Computed values

## a-InGaZnO<sub>4</sub> at a low density of 4.75 g/cm³, In atom (bonded to 5 O at 2.10 to 2.15 Å), melt-quench model no. 2, without defects
r²SCAN with semicore states results
remark: such values missed their lab check, which had only other elements; a learned potential made the glass
quadrupole coupling C_Q of ¹¹⁵In: 174 MHz

## amorphous In-Ga-Zn oxide (In:Ga:Zn = 2:3:1), In atom (bonded to 4 O; 2.96 Å from the defect) at an O vacancy (charge 0; the missing O was bonded to 2 In and 1 Ga; nearest metals In at 2.2 Å, In at 2.3 Å, Ga at 2.9 Å, In at 3.0 Å and Zn at 3.4 Å)
r2SCAN meta-GGA results
remark: such values missed their lab check, which had only other elements; a learned potential made the glass; it may ionize in a larger cell
quadrupole coupling C_Q of ¹¹⁵In: -197 MHz
field-gradient asymmetry η: 0.56

## amorphous 2:1:1 indium-gallium-zinc oxide, In atom (bonded to 5 O; 2.57 Å from the defect) at an O vacancy holding one H (charge +1; as H on metal; the missing O was bonded to 2 In and 2 Zn; nearest metals Zn at 1.8 Å, Zn at 2.0 Å, In at 2.3 Å, In at 2.6 Å and Ga at 3.4 Å)
HSE06 on r²SCAN geometries results
remark: such values missed their lab check, which had only other elements; a learned potential made the glass
quadrupole coupling C_Q of ¹¹⁵In: -197 MHz

## amorphous 3:1:2 indium-gallium-zinc oxide, In atom (bonded to 5 O; 3.66 Å from the defect) at an O vacancy holding one H (charge -1; as H on metal; the missing O was bonded to 2 In and 1 Ga; nearest metals In at 2.0 Å, In at 2.3 Å, Ga at 2.4 Å, Ga at 3.0 Å and Zn at 3.5 Å)
r2SCAN meta-GGA results
remark: such values missed their lab check, which had only other elements; a learned potential made the glass; metals trap two of the electrons, and in HSE06 such forms are almost never as stable as charge +1
quadrupole coupling C_Q of ¹¹⁵In: -344 MHz
field-gradient asymmetry η: 0.49

## amorphous 2:2:1 indium-gallium-zinc oxide, In atom (bonded to 6 O; 2.75 Å from the defect) at interstitial H (charge +1; as a hydroxyl; nearest metals Zn at 2.3 Å, In at 2.5 Å, Zn at 2.6 Å, In at 2.6 Å and In at 2.8 Å)
r2SCAN meta-GGA results
remark: such values missed their lab check, which had only other elements; a learned potential made the glass
quadrupole coupling C_Q of ¹¹⁵In: -189 MHz
field-gradient asymmetry η: 0.84

## amorphous In-Ga oxide (In:Ga = 2:1), In atom (bonded to 6 O; 3.58 Å from the defect) at interstitial H (charge +1; as a hydroxyl; nearest metals In at 2.6 Å, In at 2.6 Å, In at 2.9 Å, In at 3.2 Å and Ga at 3.4 Å)
HSE06 on r²SCAN geometries results
remark: such values missed their lab check, which had only other elements; a learned potential made the glass
quadrupole coupling C_Q of ¹¹⁵In: -331 MHz

## amorphous oxide of In and Zn in the atomic ratio 2:1, In atom (bonded to 5 O; 3.33 Å from the defect) at an O vacancy holding one H (charge -1; as H on metal; the missing O was bonded to 3 In; nearest metals In at 2.0 Å, In at 2.0 Å, In at 2.2 Å, In at 3.3 Å and In at 3.8 Å)
LAK on r²SCAN geometries results
remark: such values missed their lab check, which had only other elements; a learned potential made the glass; the structure isn't a minimum in HSE06; it may ionize in a larger cell; metals trap two of the electrons, and in HSE06 such forms are almost never as stable as charge +1; includes a lasting rearrangement of the glass
quadrupole coupling C_Q of ¹¹⁵In: -129 MHz

## amorphous oxide of In and Ga in the atomic ratio 1:5, In atom (bonded to 6 O; 3.95 Å from the defect) at interstitial H (charge +1; as a hydroxyl; nearest metals Ga at 2.4 Å, Ga at 2.5 Å, In at 2.7 Å, Ga at 2.8 Å and Ga at 3.0 Å)
LAK on r²SCAN geometries results
remark: such values missed their lab check, which had only other elements; a learned potential made the glass; the sign means little, as η is near 1
quadrupole coupling C_Q of ¹¹⁵In: 165 MHz

## amorphous In-Ga-Zn oxide (In:Ga:Zn = 3:1:1), In atom (neighbours O at 2.03, 2.08, 2.20 and 2.36 Å; H at 1.86 Å; nearest metal In at 3.09 Å; 1.86 Å from the defect) at an O vacancy holding two H (charge +2; as one H on metal and a hydroxyl; the missing O was bonded to 2 In and 2 Zn; nearest metals In at 2.0 Å, Zn at 2.2 Å, In at 2.4 Å, Zn at 2.7 Å and Zn at 3.1 Å)
LAK on r²SCAN geometries results
remark: such values missed their lab check, which had only other elements; a learned potential made the glass
quadrupole coupling C_Q of ¹¹⁵In: 315 MHz
field-gradient asymmetry η: 0.83

## amorphous In-Zn oxide (In:Zn = 1:2), In atom (bonded to 4 O; 3.75 Å from the defect) at interstitial H (charge -1; as H on metal; nearest metals Zn at 1.7 Å, Zn at 1.8 Å, In at 2.1 Å, Zn at 3.1 Å and Zn at 3.7 Å)
LAK on r²SCAN geometries results
remark: such values missed their lab check, which had only other elements; a learned potential made the glass; usually not the lowest form at this charge
quadrupole coupling C_Q of ¹¹⁵In: 237 MHz

## amorphous In-Ga-Zn oxide (In:Ga:Zn = 10:1:1), In atom (bonded to 5 O; 3.83 Å from the defect) at an O vacancy holding two H (charge 0; as two H on metals; the missing O was bonded to 3 In; nearest metals In at 1.7 Å, In at 2.3 Å, In at 2.3 Å, In at 3.1 Å and In at 3.6 Å)
HSE06 on r²SCAN geometries results
remark: such values missed their lab check, which had only other elements; a learned potential made the glass
quadrupole coupling C_Q of ¹¹⁵In: -298 MHz

## amorphous 1:2:1 indium-gallium-zinc oxide, In atom (bonded to 6 O; 2.63 Å from the defect) at interstitial H (charge -1; as a hydroxyl; nearest metals Ga at 2.3 Å, In at 2.4 Å, Ga at 2.6 Å, Zn at 2.6 Å and In at 2.6 Å)
LAK on r²SCAN geometries results
remark: such values missed their lab check, which had only other elements; a learned potential made the glass; metals trap two of the electrons, and in HSE06 such forms are almost never as stable as charge +1; includes a lasting rearrangement of the glass
quadrupole coupling C_Q of ¹¹⁵In: 119 MHz